Calculated properties

[vdW-DF3-opt2] CuPt-ordered Ga0.5Al0.5As [R3m], at a pressure of 1.5 GPa: volume = 22.7 Å³ per atom
[PBEsol] Ta2Ni [P4/nmm]: density of states within about 0.2 eV of the Fermi level = 0.892 states/eV per atom
[rev-vdW-DF2] LaZnGa [Ima2] (remark: doubtful: it includes the strain energy of another functional's geometry): formation energy = -0.56 eV per atom
[PET-OMAD-S (machine-learned potential)] Nb2AuC [R3m] (remark: without LO-TO splitting): highest zone-center phonon frequency = 649 cm⁻¹